Simulation summary

## (001)-oriented Al3 Fe1 Mn2 surface (P4/mmm)
r²SCAN results
H adsorption energy (r2SCAN): -0.55 eV

## Co2 Hf1 Te2 (P3̄m1)
r²SCAN results
density ρ: 8.08 g/cc
E_coh: 4.37 eV per atom
DOS at EF: 0.351 per eV per atom

## N2 Ta1 W1 (P6̄m2)
r²SCAN results
magnetic moment per atom: 0.00 Bohr magnetons per atom

## C2 Cr2 Mn1 (Pnma)
r²SCAN results
density ρ: 6.83 g/cc
energy above the convex hull of competing phases: 39 meV atom⁻¹
E_coh: 5.07 eV per atom
DOS at EF: 0.54 per eV per atom

## Mg1 N2 W1 (P6₃/mmc)
r2SCAN, quasi-harmonic to first order results
mean linear thermal expansion coefficient at 300 K from r2SCAN: 5.3 ppm/K
average linear thermal expansion coefficient from 300 to 1000 K calculated with r2SCAN: 6.9 ppm/K
mode-averaged Grüneisen parameter at 300 K calculated with the r²SCAN functional: 1.48
(∂P/∂T)_V at 300 K (r2SCAN): 4.32 MPa/K
αa (300 K, r2SCAN): 5.0 ppm/K
αb (300 K, r2SCAN): 5.0 ppm/K

## Pt2GaAl (P21), (100) surface
r2SCAN+rVV10 results
specific surface energy: 1.59 J/m2

## Co2 Cu3 Mo3 (P2/m)
r²SCAN results
density ρ: 9.61 g/cc
E_coh: 4.58 eV per atom
DOS at EF: 0.639 per eV per atom

## Ca1 O6 Ru2 (P3̄1m)
r2SCAN+rVV10 results
V/N: 12.5 Å³ per atom

## ZrSe2 (P-3m1)
the study of doping limits (r2SCAN+rVV10, against HSE06's band edges) results
n-type doping limit (E_CBM − EF): -1.07 eV

## Ga1 S2 (P4̄m2)
optB86b-vdW results
E_form: -0.33 eV per atom

## Mn2FeGe3 (Cmmm)
r²SCAN results
largest site-resolved magnetic moment: 2.44 Bohr magnetons
magnetisation μ0M: 0.81 T
modulus of the electron spin polarization P(EF): 6 %
FM stabilisation energy against the most favourable competing order: 8 meV per magnetic atom

## Ge1 O6 Sn2 (Pbcn)
r²SCAN results
V/N: 10.9 Å³ per atom

## BaPb9W10O40 (I-4), (100) surface
r²SCAN results
specific surface energy: 0.52 J/m2

## Ba2 Co1 O6 Sb1 (P6̄m2)
r2SCAN+U results
mass of O₂ liberated in step 1 per unit mass of starting material: 1.0 %

## Bi1 Ca1 Mn6 Na1 O16 Pb1 (Pm)
r2SCAN+U+rVV10 results
E_form: -1.94 eV per atom

## Au5 Bi2 Sb4 (P3̄m1)
r2SCAN+D4 results
remark: with most of the surface rearranged
Wulff-averaged surface energy: 0.52 J/m2
fraction of the Wulff shape covered by the predominant {hkl} family: 32 %
flatness of the Wulff construction: 1.22
elongation of the equilibrium crystal habit: 1
Wulff shape sphericity Ψ: 0.93
energy of formation for a particle 5 nanometres in size: 0.113 eV per atom

## Er2 Rh1 Si3 (P6₃/mmc), neutral vacant Er site, Er-rich regime
r²SCAN results
E_form: 4.55 eV

## ordered Zn₂Ga₀.₅Al₀.₅AsSe₂ (C222)
r²SCAN results
shear modulus: 34 GPa
elastic modulus: 87 GPa

## F1 Ir1 O15 Pt7 (R3)
HSEsol results
magnetic moment per atom: 0.00 Bohr magnetons per atom

## Ni2 Pt1 (I4₁/amd)
r²SCAN results
density ρ: 14.04 g/cc
energy above the convex hull of competing phases: 5 meV atom⁻¹
E_coh: 5.09 eV per atom
DOS at EF: 1.20 per eV per atom

## Cu2 Hg6 Nb1 (Immm)
r²SCAN results
magnetic moment per atom: 0.00 Bohr magnetons per atom

## rosiaite-type CoGeTeO₆
r²SCAN results
density ρ: 6.12 g/cc
energy above the convex hull of competing phases: 48 meV atom⁻¹
E_coh: 4.43 eV per atom

## Co1 La1 O3 (P1̄)
r2SCAN+U (on a learned potential's structures, which DFT didn't relax again where its forces were small, with any size correction from that potential's own relaxations) results
remark: here with no correction for the supercell's size
migration barrier Em for 3D O diffusion by the vacancy mechanism: 0.69 eV

## ordered MgSe₀.₇₅S₀.₂₅ (Cmmm)
r2SCAN+rVV10 results
V/N: 19.5 Å³ per atom

## Y3As5O12 (R3)
HSE results
magnetic moment per atom: 0.00 Bohr magnetons per atom

## Ba2CaCrO6 (Ima2)
r2SCAN+U results
magnetic moment per atom: 0.00 Bohr magnetons per atom

## Sc2RuSn (Fm-3m), (110) surface
RPBE results
nitrogen adsorption energy calculated with the RPBE functional: -1.40 eV

## Ca3 Co1 Na1 O6 (C2/c)
r²SCAN results
density ρ: 3.72 g/cc
energy above the convex hull of competing phases: 54 meV atom⁻¹
E_coh: 4.93 eV per atom

## C3 Hf4 O1 (Pm3̄m)
r²SCAN results
magnetic moment per atom: 0.00 Bohr magnetons per atom

## Ge1 N2 Zn1 (C222)
HSE results
calculated energy gap: 2.87 eV
experiment: Ge1 N2 Zn1 (Pna21): band gap = 3.3 eV (approximate value)

## Ge1 Li6 Se8 Si2 Te2 Zn1 (P2₁)
r2SCAN+rVV10 results
magnetic moment per atom: 0.00 Bohr magnetons per atom

## Te5 Ti1 (Cmcm)
r2SCAN+D4 results
E_form: -0.41 eV per atom